RuIr₇ in No. 225 by GFN1-xTB (tight binding) → bulk modulus B0 211 GPa